r²SCAN predicts that substitutional Se on the O site (next to 2 Ir) in pyrochlore iridate Y2Ir2O7 (1 of 28 replaced) has a density of states within about 0.4 eV of the Fermi level of 0.441 states/eV per atom. HSE06 predicts that neutral In on the Ti site in tetragonal TiIr2In (I4/mmm) (calculated in a cell of 32 atoms) (remark: doubtful: the average over energy may be far from the value at the Fermi level itself, and can even change the other way) has a density of states within about 0.4 eV of the Fermi level of 0.218 states/eV per atom. r²SCAN gives the (110) surface of ZrAuGa (Pnma) (5.2 Å film) a surface energy of 1.57 J/m2. r²SCAN gives the (11-20) surface of rhombohedral FeCo4Ni2 (R3m) (6.1 Å thick film) a surface energy of 2.46 J/m2. LDA predicts that the (100) surface of tetragonal BaAu2Sn2 (P4/nmm) (4.8 Å thick film) (remark: doubtful: it includes the strain energy of another functional's geometry) has a surface energy of 0.90 J/m2. r²SCAN gives cubic Ca2PdAu (Fm-3m) a density of states within about 0.2 eV of the Fermi level of 0.462 states/eV per atom and a mean Fermi velocity of 7.037 10⁵ m/s. r²SCAN gives substitutional Si on the Sb site in monoclinic In3SbS6 (P2_1/m) (1 of 4 replaced) a net spin moment of the cell of 1 μB and a largest spin moment on one atom of 0.283 μB. PBEsol gives Sc substituting for Ti (next to 7 Co and 7 Ti) in Ti4Co3 (R-3) (1 in 16) a substitution energy of 0.31 eV.